Computed values

r2SCAN run on cubic Cu₇Al in Fm3̄m finished: dν/dP of the highest-wavenumber mode = 4.0 cm-1/GPa, Grueneisen coefficient of the highest-lying vibrational mode = 1.95, lowest Grüneisen parameter among modes from 50 cm-1 upward = 1.5, K_0 = 156 GPa
r2SCAN run on hexagonal LaAuGe in P6₃mc finished: dν/dP of the highest-wavenumber mode = 3.2 cm-1/GPa, Grueneisen coefficient of the highest-lying vibrational mode = 1.44, lowest Grüneisen parameter among modes from 50 cm-1 upward = 1.44, K_0 = 82 GPa
r2SCAN run on trigonal Ca₃Al₃SbSi₂O₁₄ in P321 finished: dν/dP of the highest-wavenumber mode = 4.0 cm-1/GPa, Grueneisen coefficient of the highest-lying vibrational mode = 0.46, lowest Grüneisen parameter among modes from 50 cm-1 upward = -1.7, K_0 = 117 GPa
r2SCAN run on orthorhombic TbMgNi in Cmcm finished: dν/dP of the highest-wavenumber mode = 7.3 cm-1/GPa, Grueneisen coefficient of the highest-lying vibrational mode = 1.86, lowest Grüneisen parameter among modes from 50 cm-1 upward = 0.8, K_0 = 59 GPa
r2SCAN run on hexagonal YbCuBi in P6₃mc finished: dν/dP of the highest-wavenumber mode = 4.5 cm-1/GPa, Grueneisen coefficient of the highest-lying vibrational mode = 1.70, lowest Grüneisen parameter among modes from 50 cm-1 upward = 1.1, K_0 = 56 GPa
r²SCAN+rVV10 run on cubic Cd₈Te₇Se in F4̄3m finished: dν/dP of the highest-wavenumber mode = 7.8 cm-1/GPa, Grueneisen coefficient of the highest-lying vibrational mode = 2.10, lowest Grüneisen parameter among modes from 50 cm-1 upward = 0.6, K_0 = 44 GPa
r2SCAN run on Mn3GaN in Pm-3m finished: dν/dP of the highest-wavenumber mode = 8.3 cm-1/GPa, Grueneisen coefficient of the highest-lying vibrational mode = 1.56, lowest Grüneisen parameter among modes from 50 cm-1 upward = 0.7, K_0 = 108 GPa
r²SCAN+rVV10 run on Mg2Cd3TeS4 in I-4m2 finished: dν/dP of the highest-wavenumber mode = 4.8 cm-1/GPa, Grueneisen coefficient of the highest-lying vibrational mode = 0.74, lowest Grüneisen parameter among modes from 50 cm-1 upward = -0.9, K_0 = 56 GPa
r2SCAN run on DyAg2In in Fm-3m finished: dν/dP of the highest-wavenumber mode = 2.9 cm-1/GPa, Grueneisen coefficient of the highest-lying vibrational mode = 2.00, lowest Grüneisen parameter among modes from 50 cm-1 upward = 2.0, K_0 = 87 GPa
r2SCAN run on SrMgB2O5 in P21/c finished: dν/dP of the highest-wavenumber mode = 5.9 cm-1/GPa, Grueneisen coefficient of the highest-lying vibrational mode = 0.32, lowest Grüneisen parameter among modes from 50 cm-1 upward = -0.3, K_0 = 78 GPa
r2SCAN run on tetragonal Ti₅GaSb₂ in I4/mcm finished: dν/dP of the highest-wavenumber mode = 3.9 cm-1/GPa, Grueneisen coefficient of the highest-lying vibrational mode = 1.44, lowest Grüneisen parameter among modes from 50 cm-1 upward = 1.0, K_0 = 126 GPa
r2SCAN run on monoclinic BeP₂ in C2/c finished: dν/dP of the highest-wavenumber mode = 8.7 cm-1/GPa, Grueneisen coefficient of the highest-lying vibrational mode = 1.23, lowest Grüneisen parameter among modes from 50 cm-1 upward = -0.6, K_0 = 95 GPa
r²SCAN+rVV10 run on orthorhombic SiP in Cmc2₁ finished: dν/dP of the highest-wavenumber mode = 4.0 cm-1/GPa, Grueneisen coefficient of the highest-lying vibrational mode = 0.18, lowest Grüneisen parameter among modes from 50 cm-1 upward = -0.2, K_0 = 24 GPa
r2SCAN run on rhombohedral V₅Al₂C₃ in R3̄m finished: dν/dP of the highest-wavenumber mode = 3.7 cm-1/GPa, Grueneisen coefficient of the highest-lying vibrational mode = 1.04, lowest Grüneisen parameter among modes from 50 cm-1 upward = 1.0, K_0 = 200 GPa
r²SCAN+rVV10 run on double perovskite Cs₂NaSmCl₆ finished: dν/dP of the highest-wavenumber mode = 14.1 cm-1/GPa, Grueneisen coefficient of the highest-lying vibrational mode = 1.15, lowest Grüneisen parameter among modes from 50 cm-1 upward = -0.1, K_0 = 24 GPa
r²SCAN+rVV10 run on orthorhombic GaAl₄Sb₅ in Imm2 finished: dν/dP of the highest-wavenumber mode = 6.4 cm-1/GPa, Grueneisen coefficient of the highest-lying vibrational mode = 1.12, lowest Grüneisen parameter among modes from 50 cm-1 upward = -1.6, K_0 = 57 GPa